When ZnNi2B [C2/m] is calculated with r²SCAN, the average QTAIM charge of Ni is -0.02 e, the average QTAIM charge of Zn is 0.26 e and the average QTAIM charge of B is -0.22 e.